crystal; symmetry; system; method; remark; mean electron effective mass [m_e]
monoclinic C₂H₄N₂S₂; P2₁/c, No. 14; -; r2SCAN+D3(BJ); -; 1.27
tetragonal Li₅PTe; P4/mmm, No. 123; -; DFT (LDA); -; 0.44
monoclinic InGaCl₆; C2, No. 5; -; DFT (r2SCAN); -; 0.61
rhombohedral BaMgSn₂O₆; R3, No. 146; -; DFT-PBEsol; -; 0.28
trigonal ZnGa₂S₄; P-3m1, No. 164; -; MGGAC; -; 0.31
orthorhombic Ga₂S₂ClI; Pmm2, No. 25; -; vdW-DF-C09; -; 0.80
tetragonal Ba₃GeTe₄; P4/mmm, No. 123; -; DFT (r2SCAN); -; 0.20
tetragonal MgLi₂SiS₄; I-42m, No. 121; -; DFT (LDA); -; 0.47
cubic Cs₂SiH₆; Fm-3m, No. 225; -2% uniaxial strain along [001]; MS2; -; 0.45
rhombohedral HfTiNi₂Si₂; R3m, No. 160; -1.5% biaxial strain in the (0001) plane; DFT-PBEsol; -; 0.72
rhombohedral GdCuSTe; R-3m, No. 166; +1% uniaxial strain along [0001], other dimensions held; DFT-PBEsol; doubtful; 7.61
monoclinic ScYSe₃; P2₁/m, No. 11; -; DFT (r2SCAN); doubtful; 0.88
Hf2N2Se; P63/mmc; -1.6% biaxial strain in the (0001) plane; DFT-PBEsol; -; 0.40
monoclinic Na₃BrI₂; Cm, No. 8; P1 order; DFT-PBEsol; -; 0.37
SrCd2Cl6; C2/m; -; DFT-PBEsol; -; 0.43
LiNbO3-type MgTiO3; R3c; -2% biaxial strain in the (0001) plane; HLE16; doubtful; 2.20